According to HSE06 ΔSCF on r2SCAN geometries, the zirconium-lithium pair (Zr<sub>Hf</sub>–Li<sub>i</sub>) in monoclinic hafnium oxide (charge +1, atom: Li with 5 O at 1.81 to 2.17 Å and 3 Hf at 2.43 to 2.84 Å, part of the defect) (remark: such values missed their lab check, which had only other elements) has a core-level Li 1s binding-energy shift (relative to Li on Hf's site at charge -3) of 1.19 eV. At the rev-vdW-DF2 level, Co(CH<sub>2</sub>CHCH)(ads) on CoSi<sub>2</sub>(110) with Co/Si termination (remark: some starts fell apart, so it may be short-lived) shows a net Bader charge on the adsorbate of -1.48 e, a work function change on adsorption (one adsorbate per 1.21 nm²) of -0.42 eV and a highest harmonic wavenumber of the adsorbate of 3020 cm-1. At the HSE06 level, the carbon-zirconium pair (C<sub>N</sub>–Zr<sub>Al</sub>) in AlN (aluminum nitride) (charge +1, spin 1/2, about C3v symmetry, nucleus: N with 4 Al at 1.89 to 1.90 Å, 2.94 Å from the atom with the most spin, mean of 3 alike) (remark: the sign means little, as η is near 1) shows a quadrupole coupling eQVzz/h of ¹⁴N of 0.18 MHz and a field-gradient asymmetry η of 0.93. At the HSE06-D3(BJ) on r2SCAN+rVV10 geometries level, a bilayer of HfSSe (S-Hf-Se from the bottom) on ZrS<sub>2</sub> in AbC BaC stacking (sites lettered from the bottom, anions in capitals, strained to a common lattice) (remark: not checked against measurements; sensitive to the layer spacing, which this method didn't relax) shows an energy relative to AbC AcB stacking of 1.93 meV per unit cell. According to PBEsol ΔSCF on r2SCAN+rVV10 geometries, an I atom (bonded to Ti, and to Ni of the surface; one of 2 alike) of intact adsorbed TiI4 on bare NiSi(010), in the setting Pnma, whose b is the shortest axis (coverage 0.89 per nm²) (remark: its lab check passed, but had no case like this; the thin slab distorts; the surface is metastable, as it has a lower form; partly dissociated, with a bond stretched by over 18%; at best metastable, as a reacted form is lower) has a core-level I 3d5/2 binding energy (from the Fermi level, calibrated to one measured line) of 619.21 eV. According to r2SCAN + SOC, Nb<sub>5</sub>B<sub>6</sub> [Cmmm] (with the a axis shorter than b) (remark: not checked against measurements) has an electron-phonon coupling constant λ of 0.332, a transport electron-phonon coupling constant λ_tr (along a) of 0.328, a transport electron-phonon coupling constant λ_tr (along b) of 0.342, a transport electron-phonon coupling constant λ_tr (along c) of 0.344 and a logarithmic average phonon energy ω_log of 36.0 meV. At the HSE06 on r2SCAN geometries level, an O atom (bonded to 1 Ga and 3 Zn; to 4 Zn without the defect; 2.40 Å from the defect) at an O vacancy (charge +2; the missing O was bonded to 2 Ga and 2 Zn; nearest metals Ga at 1.9 Å, Zn at 2.2 Å, Zn at 2.3 Å, Ga at 3.3 Å and Zn at 3.6 Å) in amorphous Ga-Zn oxide (Ga:Zn = 1:1) (remark: such values missed their lab check; a learned potential made the glass; includes a lasting rearrangement of the glass) shows a quadrupole coupling C_Q of ¹⁷O of -4.74 MHz. According to harmonic transition-state theory on RPBE//rev-vdW-DF2, the reaction HfCp(NH)Cl2* → Hf(HCl)CpNCl* on Hf/N-terminated HfN(100) (remark: no saddle, and the path may rise further) has a log10 of the forward rate constant in s⁻¹ (200 °C) of -18.6, a log10 of the forward rate constant in s⁻¹ (300 °C) of -13.0, a log10 of the forward rate constant in s⁻¹ (400 °C) of -9.0 and a log10 of the backward rate constant in s⁻¹ (300 °C) of 13.1. At the r²SCAN level, the P21/c monoclinic phase of ZrO<sub>2</sub> with Gd dopants at 12.5% of cation sites and charge-neutralizing O vacancies at 3.12% of sites (clamped to the polar phase's (001) plane at +2% biaxial strain, in its own lowest orientation, one quasi-random Zr28Gd4O62 cell) (remark: not checked against measurements) shows a shortest edge of the pseudocubic cell of 5.205 Å, a middle edge of the pseudocubic cell of 5.224 Å and a longest edge of the pseudocubic cell of 5.415 Å. At the r2SCAN+rVV10 level, an isolated Cu atom on Pt(111) precovered with 1/4 monolayer of N (remark: the program warned about an electronic state; the added element's arrangement is assumed) shows a distance to the nearest Pt atom (at the easiest hop's saddle) of 2.42 Å, a height above the clean surface's outermost atom (at the easiest hop's saddle) of 0.88 Å, a Bader charge (at the easiest hop's saddle) of 0.46 e and a magnitude of its Hirshfeld spin moment (at the easiest hop's saddle) of 0.00 μB. At the RPBE//rev-vdW-DF2 level, the reaction Ru(chd)(CO)3* + O* → Ru(chd)(CO)2* + CO2* on Ru(10-15) precovered with 5.9 O per nm² (1.69 nm² cell, chd: 1,3-cyclohexadiene) (remark: the barrier may be far too high, as the path may not begin at the reactant's lowest pose; the layer rearranges into a higher form than its reference, and a lower one may exist; the search may have missed a lower arrangement of the layer; the clean surface was searched harder than the layer; it binds differently on the clean surface; the clean surface's cell may differ in width; the clean surface's value is doubtful) shows an energy of the transition state less that on the clean surface, both relative to the gas of 2.98 eV. According to BEEF-vdW on rescaled rev-vdW-DF2 geometries, subsurface interstitial H under the Cu(100) surface (the most weakly bound atom of an adsorbed layer of 15.4 H atoms/nm² (9 per cell), with the others left on the surface, most stable site 2.15 to 4.3 Å deep) (remark: the same calculation in rev-vdW-DF2 missed its lab check on pure metals; metastable, as a structure with another adatom moved lies lower) has an energy relative to H on the surface of 0.27 eV. At the HSE06 level, the iron-magnesium pair (Fe<sub>Ga</sub>–Mg<sub>Ga</sub>) in GaN (gallium nitride) (in its lowest form at each charge) (remark: not checked against measurements) shows a change in formation energy at a hydrostatic volume change of -1.5% (charge 0) of 52 meV, a change in formation energy at a hydrostatic volume change of +1.5% (charge 0) of -55 meV, a change in formation energy at -2% biaxial strain in the (001) plane (charge 0) of 117 meV, a change in formation energy at +2% biaxial strain in the (001) plane (charge 0) of -230 meV, a change in formation energy at -1% strain under uniaxial stress along [100] in the most favourable orientation (charge 0) of 16 meV and a change in formation energy at +1% strain under uniaxial stress along [100] in the most favourable orientation (charge 0) of -49 meV. At the PBEsol level, the band of the Si-O stretch of O bonded to Ru and Si (one mode per cell) at the reacting site before the step O-Ru(C5H5)* + H2O + H2O → O-Ru(OH)* + CpH + H2O (earlier: RuCp2 binds at O-H and loses Cp as CpH) on α-cristobalite SiO<sub>2</sub>(101) with a single-silanol density of 4.9 nm⁻² (1.6 nm² cell) (remark: such values missed their lab check in r2SCAN+rVV10) shows a harmonic wavenumber of 990 cm-1. At the PBEsol level, layered hexagonal (held flat) Zn0.67Mg0.33O with La on 12.5% of the cation sites and compensating vacancies on 6.25% of the cation sites (stress-free, one quasi-random Zn23Mg16La6O48 cell) (remark: not checked against measurements) shows an energy relative to the wurtzite phase of 79.0 meV per formula unit. At the r2SCAN+rVV10 level, one Kr atom in Y<sub>2</sub>Si<sub>2</sub>O<sub>7</sub> in the amorphous state (at one cell's bottleneck, in a ring of 2 Y, 5 Si and 7 O atoms, centred 1.41 Å from the nearest atom of the undisturbed glass, closest contact Kr to O 2.57 Å, at the transition state) (remark: a learned potential made the glass; bonds of the glass change; a lower path may be missing) shows a Bader charge of Kr of 0.02 e, a largest displacement of an atom of the glass of 1.67 Å, a strain energy of the glass of 3.04 eV and a strain energy that stays once the gas is removed of 0.54 eV. According to HSE06, the silicon-vacancy pair (Si<sub>Ga</sub>–Vac<sub>Ga</sub>) in GaAs (gallium arsenide) (charge -1, spin 1/2, about C1 symmetry, nucleus: As with 4 Ga at 2.45 to 2.48 Å, 4.08 Å from the atom with the most spin) has a net spin on the atom (in its Voronoi cell) of 0.042 electrons, a net s spin on the atom (in its PAW sphere) of 0.001 electrons and a net p spin on the atom (in its PAW sphere) of 0.025 electrons. At the r2SCAN-D4/SMD//B3LYP-D4 level, the aqueous cleavage of the Si-O bond of Si-OH at a corner of the cage Si4O6, whose other corners bear H (a cluster model of SiO2) by acid hydrolysis with H3O⁺ (3 further explicit waters, etchant at 1 mol/L, associative path) (remark: this method missed its lab check; probably too high, as the hydronium must stay beside the bond) shows a Gibbs energy of the reactant complex relative to the separated reactants (25 °C) of 27.9 kJ/mol, a Gibbs energy of the first transition state relative to the separated reactants (Si-O forms, 25 °C) of 66.2 kJ/mol, a Gibbs energy of the first intermediate relative to the separated reactants (adduct, 25 °C) of 56.0 kJ/mol, a Gibbs energy of the second transition state relative to the separated reactants (H transfer, 25 °C) of 60.0 kJ/mol, a Gibbs energy of the second intermediate relative to the separated reactants (adduct, 25 °C) of 59.6 kJ/mol and a Gibbs energy of the third transition state relative to the separated reactants (H transfer, 25 °C) of 65.4 kJ/mol. At the BEEF-vdW on rescaled rev-vdW-DF2 geometries level, inward hopping of O atoms at the CoAl(110) surface with Al/Co termination (the most weakly bound atom of an adsorbed layer of 4.4 O atoms/nm² (3 per cell), with the others left on the surface, from its most stable site on the surface to that up to 2.15 Å deep) (remark: not checked against measurements; a lower route may have been missed; the saddle leads to a state with another adatom moved) shows an overall barrier (without zero-point energy) of 2.32 eV. According to LC-ωPBE-D3(BJ)/SMD//B3LYP-D4, the Ga–O bond-breaking reaction with two HF in aqueous etching of Ga<sub>2</sub>O<sub>3</sub>, modeled by the Ga(OH)<sub>2</sub>(H<sub>2</sub>O)-OGa(OH)<sub>2</sub>(H<sub>2</sub>O) cluster (3 further explicit waters, etchant at 1 mol/L, its parts already together, a path on which the metal first binds the new group) (remark: this method missed its lab check; includes the metal's uptake of water; the metal may hold too few waters; forms with a further bridge, which can be much lower, were left out) has a Gibbs energy of the product complex relative to the separated reactants (25 °C) of -34.8 kJ/mol. At the HSE06 on r2SCAN+rVV10 geometries level, the 180° domain wall on (010) in polar orthorhombic (Pca21) Hf0.250Zr0.750O2 (with the tetragonal pattern reversed and the polar layers in register, which is locally Pbca, one random arrangement of 168 sites) (remark: not checked against measurements) shows a wall energy of -7 mJ/m² and a mean barrier for the wall to move one step, held flat (with oxygen staying in its cation tetrahedron) of 497 mJ/m². According to rev-vdW-DF2//r2SCAN+rVV10, the reaction Zr* + DME(g) → Zr(DME)* (DME = 1,2-dimethoxyethane) at a top Zr atom (originally bonded to 6 F; already out on the surface, 6.4 Å from its lattice site) on fluorinated m-ZrO<sub>2</sub>(-111) with 18.0 F/nm² (in a rebuilt form of the surface, 1.33 nm² cell) (remark: not checked against measurements; includes a rearrangement of the surface; the surface has many rebuilt forms, and lower ones may exist; the surface is metastable, as it has a lower form) has a reaction energy of the ligand's uptake of -1.94 eV. At the r²SCAN level, a Zn atom (bonded to 3 O; to 4 O without the defect; 3.34 Å from the defect) at an O vacancy (charge +2; the missing O was bonded to 4 Zn; nearest metals Zn at 2.0 Å, Zn at 2.4 Å, Zn at 2.8 Å, Zn at 2.8 Å and Zn at 3.1 Å) in amorphous In-Zn mixed oxide with a molar In-to-Zn ratio of 1:2 (remark: not checked against measurements; a learned potential made the glass; includes a lasting rearrangement of the glass; without the cell's charged background, about 0.2 eV higher per unit of positive charge; with the core hole its sign may differ) shows an initial-state Zn 1s binding-energy shift (relative to its element's mean in the defect-free film) of 0.65 eV and an initial-state Zn 1s binding-energy shift (relative to the same atom without the defect) of 0.71 eV. At the LAK on r2SCAN geometries level, an O atom (bonded to 1 Ga and 3 Zn; 3.49 Å from the defect) at an O vacancy (charge +2; the missing O was bonded to 2 Ga and 1 Zn; nearest metals Zn at 2.8 Å, Ga at 2.9 Å, Ga at 3.0 Å, Zn at 3.0 Å and Ga at 3.3 Å) in amorphous Ga-Zn oxide (Ga:Zn = 1:2) (remark: such values missed their lab check; a learned potential made the glass; includes a lasting rearrangement of the glass) shows a quadrupole coupling C_Q of ¹⁷O of 2.06 MHz. According to r²SCAN, phosphorus in an interstitial position (P<sub>i</sub>) in TiAl<sub>3</sub> (titanium trialuminide) [I4/mmm] (under 1 bar of P2, if no compound forms) (remark: not checked against measurements) has a log10 of the solubility in P atoms per host atom (100 °C) of -11.7, a log10 of the solubility in P atoms per host atom (400 °C) of -8.7 and a log10 of the solubility in P atoms per host atom (800 °C) of -7.2. According to r²SCAN, rhodium incorporated on the nitrogen sublattice (Rh<sub>N</sub>) in TiN (titanium nitride) [Fm-3m] (rich limits set by the pure elements or spontaneous vacancies, ignoring other compounds) (remark: not checked against measurements) has a solution energy (Ti-rich, Rh from bulk Rh) of 3.98 eV and a solution energy (N-rich, Rh from bulk Rh) of 6.19 eV. At the TASK on r2SCAN geometries level, orthorhombic MgZnO<sub>2</sub> (Pmc2₁) doped with Cl at 1.56% of the O sites, i.e. 6.6×10²⁰ Cl per cm³ (ordered alloy, periodic array of neutral dopants, site beside 2 Mg and 2 Zn, at the undoped r2SCAN lattice, site symmetry m, no spin-orbit coupling) (remark: not checked against measurements; another form is close in energy, and other methods may prefer it) shows a shift of the valence band edge on doping (aligned at the host's cores) of -0.009 eV, a spectral weight kept by the valence band edge of 94 %, a share of the valence band edge on Cl of 0.1 %, a shift of the conduction band edge on doping (aligned at the host's cores) of -0.036 eV, a spectral weight kept by the conduction band edge of 99 % and a share of the conduction band edge on Cl of 0.7 %. According to r²SCAN, an O atom (neighbours Ga at 1.84 Å (which has 4 O), Ga at 1.85 Å (3 O), Zn at 1.97 Å (4 O); 3.04 Å from the defect) at an O vacancy with one H 4.3 Å away (charge 0; as H on metal; the missing O was bonded to 3 Ga; the metals nearest to the vacant site are Ga at 1.7 Å, Zn at 2.0 Å, In at 2.1 Å, Ga at 3.1 Å and Zn at 3.4 Å) in amorphous 1:4:1 indium-gallium-zinc oxide (remark: a learned potential made the glass; this form is never the stable one in HSE06) has a net s spin on the atom (in its PAW sphere) of 0.006 electrons and a net p spin on the atom (in its PAW sphere) of 0.076 electrons. At the r²SCAN level, an O atom (bonded to 3 Zn; 3.32 Å from the defect) at interstitial H (charge +1; as a hydroxyl; nearest metals Zn at 2.3 Å, Ga at 2.6 Å, Ga at 2.7 Å, In at 2.9 Å and Zn at 2.9 Å) in amorphous 1:1:4 indium-gallium-zinc oxide (remark: such values missed their lab check; a learned potential made the glass) shows a quadrupole coupling C_Q of ¹⁷O of 3.43 MHz and a field-gradient asymmetry η of 0.76. At the transition-state theory on rev-vdW-DF2//r2SCAN+rVV10 level, the etch step (*Ge)2(*GeH)Si(OH) + H2O(g) → (*Ge)2Si(OH)2 + *GeH2 (H2O breaking the Si-Ge dimer bond) on Si0.5Ge0.5(100)-(2×1), with one H on each dimer atom (at the Si that starts bonded to O at 1.66, Ge at 2.39, Ge at 2.39 and Ge at 2.46 Å, whose 2.46 Å bond breaks, 1.22 nm² cell) (remark: r2SCAN+rVV10 missed its lab check on barriers; one random arrangement of the alloy) shows a log10 of the rate constant of crossing the barrier in s⁻¹ (from the adsorbed state, 25 °C) of -7.7, a log10 of the rate constant of crossing the barrier in s⁻¹ (from the adsorbed state, 250 °C) of 0.6 and a log10 of the rate constant of crossing the barrier in s⁻¹ (from the adsorbed state, 600 °C) of 5.1. According to PBEsol ΔSCF on r2SCAN+rVV10 geometries, a surface O atom (bonded to 3 La, and to Hf of the adsorbate; 0.4 Å above the adsorbate-free surface's top heavy atom) beside intact adsorbed HfCl4 on bare hexagonal La2O3(0001) (coverage 0.83 per nm²) (remark: its lab check passed, but had no case like this; a little less sure, as it converged slowly) has a core-level O 1s binding energy (from the vacuum level of the adsorbate-free surface, calibrated to one measured line) of 535.21 eV. At the binary-encounter-Bethe (BEB) theory on G0W0 levels//ωB97X-D3(BJ) level, gaseous Se(CF3)Cl (name: chloro(trifluoromethyl)selenium) (remark: not checked against measurements) shows an electron energy at the peak of the ionization cross section of 86 eV.